Simulation summary

| crystal | symmetry | system | functional | remark | result |
|---|---|---|---|---|---|
| Ba3Tm4O9 | #155 | - | r2SCAN meta-GGA | - | energy separation between the two highest valence bands 0.05 eV |
| La3Au2N | C2/c | - | r2SCAN meta-GGA | - | ε″ (interband, 0.5 eV) 53; ε″ (interband, 0.75 eV) 39; ε″ (interband, 1 eV) 30; ε″ (interband, 1.25 eV) 22; ε″ (interband, 1.5 eV) 13; ε″ (interband, 2 eV) 8.4 |
| Rb4La3CeS8 | #166 | - | r2SCAN+rVV10 | - | effective mass of electrons 1.30 m₀ |
| Sr3Ag2Ge4 | #12 | - | r2SCAN meta-GGA | - | density of electronic states at ε_F 0.43 per eV per atom |
| FeAlTeO6 | P-31c | - | r2SCAN+U | - | average QTAIM atomic volume of Fe 8.0 Å³; average QTAIM atomic volume of Al 3.1 Å³; average QTAIM atomic volume of Te 8.3 Å³; average QTAIM atomic volume of O 12.1 Å³ |
| triclinic FeVO4 | P-1 | - | r2SCAN+U | - | elastic constant C24 -1.8 GPa; elastic constant C25 2.0 GPa; elastic constant C26 6.4 GPa; elastic constant C34 8.1 GPa; elastic constant C35 1.1 GPa; elastic constant C36 5.1 GPa |
| Y3Co2Ni7 | R-3m | - | r2SCAN meta-GGA | - | heat of formation -0.28 eV per atom |
| CaLa2MgN | #123 | - | r2SCAN+rVV10 | - | G 33.9 GPa; elastic modulus 84.3 GPa; Poisson's coefficient ν 0.24; density 4.43 g cm⁻³; bulk modulus B 53.5 GPa; A^U 0.22 |
| CaB2S4 | #60 | - | r2SCAN shifted to the HSE06 gap | - | index of refraction for a-polarized light (589 nm) 2.55; index of refraction for b-polarized light (589 nm) 2.42; refractive index along the c axis at 589 nm 1.98 |
| X1-holmium monosilicate | - | - | r2SCAN meta-GGA | - | G 64.3 GPa; elastic modulus 169 GPa; Poisson's coefficient ν 0.32; density 7.41 g cm⁻³; bulk modulus B 152 GPa; A^U 0.49 |
| C14 Laves phase ErOs2 | - | Mössbauer hyperfine parameters of 189Os | r2SCAN meta-GGA | - | average isomer shift relative to a ¹⁸⁹Ir source -1.40 mm/s |
| La2ScZrPt2 | #72 | - | r2SCAN meta-GGA | - | per-atom electron population of the occupied La(5d) states 2.3; centroid of the occupied La 5d PDOS (E_F = 0) -1.53 eV; per-atom electron population of the occupied La(4f) states 0.1; centroid of the occupied La 4f PDOS (E_F = 0) -1.85 eV; per-atom electron population of the occupied Sc(3d) states 1.8; centroid of the occupied Sc 3d PDOS (E_F = 0) -2.04 eV |
| ordered Nb3In0.75Ga0.25 | #47 | - | r2SCAN meta-GGA | - | average QTAIM atomic volume of Nb 17.8 Å³; average QTAIM atomic volume of In 20.7 Å³; average QTAIM atomic volume of Ga 17.6 Å³ |
| LiTbTe2 | P-3m1 | - | HSE06 hybrid DFT | 4f levels left out | calculated bandgap 1.46 eV |
| HfMnB4 | #55 | - | r2SCAN meta-GGA | - | relative change in magnetic moment per unit volumetric strain, (dM/M)/(dV/V) 3.77; bulk modulus B 239 GPa |
| C13H15NO4S | #4 | - | r2SCAN+rVV10 | - | heat of formation -0.26 eV per atom |
| MgNi3Al9 | #12 | - | r2SCAN meta-GGA | - | elastic constant C44 69.7 GPa; elastic constant C55 55.2 GPa; elastic constant C66 61.1 GPa; elastic constant C15 5.9 GPa; elastic constant C25 -9.4 GPa; elastic constant C35 0.1 GPa |
| BaCuBi | #187 | - | HSE06 hybrid DFT | - | calculated smallest direct gap 0.85 eV; calculated SOC-corrected band gap 0.00 eV |
| TaNb2Te2Se4 | #156 | - | HSE06 hybrid DFT | - | largest sphere-integrated Nb moment magnitude 0.62 μB; largest sphere-integrated Ta moment magnitude 0.39 μB |
| Y2Ni3ZnSn4 | #115 | - | r2SCAN meta-GGA | - | average Bader charge of Y 1.70 e; average Bader charge of Ni -0.70 e; average Bader charge of Zn -0.08 e; average Bader charge of Sn -0.30 e |
| Au3InSn | #59 | - | r2SCAN meta-GGA | - | ρλ along the worst axis 14.1 ×10⁻¹⁶ Ω m² |
| LaPd4Bi | F-43m | - | r2SCAN meta-GGA | - | relative change in magnetic moment per unit volumetric strain, (dM/M)/(dV/V) 4.43; bulk modulus B 118 GPa |
| C18H36F6N4NiO6S4 | #2 | - | r2SCAN+rVV10 | - | per-atom electron population of the occupied F(2p) states 5.1; occupied F 2p band center relative to the valence band maximum -7.32 eV |
| Sr2RhPdIn4 | #38 | - | r2SCAN meta-GGA | - | heat of formation -0.65 eV per atom |